{"compound": "SiH3CH3* dissociation into SiH2CH3* and H* on the Si-terminated (112) surface of tetragonal WSi2 with 12.9 preadsorbed O atoms per nm²", "system": "lateral cell area: 1.24 nm²", "method": "rev-vdW-DF2", "remark": "the surface itself rearranges; may include a further rebuilding of the surface", "Si-H distance in the transition state (breaking bond) [Å]": 1.96, "magnitude of the transition state's imaginary frequency (rigid slab) [cm-1]": 236, "net Bader charge on the adsorbate in the transition state [e]": -0.25, "zero-point correction to the forward barrier [eV]": -0.06}